| Compound | Space group | Functional | Remark | net spin moment [μ_B/atom] |
|---|---|---|---|---|
| Ba3SiTe5 | Pnma | r2SCAN+rVV10 | - | 0.0 |
| CsRbIn2O3 | P213 | r²SCAN | - | 0.0 |
| MgGeSe3 | Pm | r²SCAN | - | 0.0 |
| AlGe2P | Pmm2 | r²SCAN | - | 0.0 |
| Hg2BeTe3 | Cmc2_1 | HSE06+D3 | - | 0.0 |
| CsTa3Te3 | P6_3/m | rev-vdW-DF2 | - | 0.0 |
| Ti6MnFe14Si7 | R-3 | r²SCAN | - | 0.1 |
| Mg2NTe | P6_3/mmc | r²SCAN | - | 0.0 |
| HfTaSi | I4/mmm | r²SCAN | - | 0.0 |
| HfSnO4 | C2/c | r²SCAN | - | 0.0 |
| NiO2 | Fd-3m | r2SCAN+U | - | 0.0 |
| Li2CaB3 | Cmcm | rev-vdW-DF2 | - | 0.0 |
| HfTaB2N | R3m | r²SCAN | - | 0.0 |
| ordered K0.5Na0.5AlSb4 | P2_1/m | r2SCAN+rVV10 | - | 0.0 |
| Sc3Zr5Ti | P-62m | r²SCAN | the magnetic order is undecided | 0.0 |
| (B2P3H12)(BF4) | P1 | r2SCAN+rVV10 | - | 0.0 |
| MnCuSi2P4 | I-4 | r²SCAN | - | 0.5 |
| SiS2 | I-43m | r²SCAN | - | 0.0 |
| NdRhSe | P6_3/mmc | r²SCAN | 4f moments left out | 0.0 |
| CuBe | P2_13 | r²SCAN | - | 0.0 |
| Re3Ru2OsB9 | P-62m | r²SCAN | - | 0.0 |
| Ac2MnO4 | P4_2/ncm | r²SCAN | - | 0.0 |
| LiPrTe | I4/mmm | r2SCAN+rVV10 | 4f moments left out | 0.0 |
| La2SnTe | P4/mmm | r²SCAN | - | 0.0 |